Computed values

InGaZnO₄ in the amorphous state, O atom (neighbours Ga at 1.89 Å (which has 4 O), Ga at 2.04 Å (5 O), Zn at 2.08 Å (4 O), Zn at 2.16 Å (4 O); 3.71 Å from the defect) at an O vacancy (charge +2; the missing O was bonded to 1 Ga and 2 Zn; nearest metals Zn at 2.3 Å, Zn at 3.0 Å, Ga at 3.4 Å, Zn at 3.5 Å and Ga at 3.6 Å) by r2SCAN with a full core hole (remark: such values missed their lab check; a learned potential made the glass; includes a lasting rearrangement of the glass) -> shift in the O K-edge absorption threshold with respect to the same atom without the defect 0.16 eV, O K-edge absorption centroid shift relative to the same atom without the defect -0.04 eV